Computed values

We ran r2SCAN on HSE06 geometries on an Ag dopant on a Zr site in monoclinic zirconium oxide (charge 0, spin 1/2, about C1 symmetry, nucleus: Zr with 7 O at 2.06 to 2.25 Å, 4.76 Å from the atom with the most spin) (remark: a lower, rearranged state exists; the isotropic part is numerically unsure by about 3 MHz; the isotropic part lacks core polarization; in a test radical the isotropic part was over 25% off the all-electron value) and found that its isotropic component of the ⁹¹Zr hyperfine tensor is -3.90 MHz.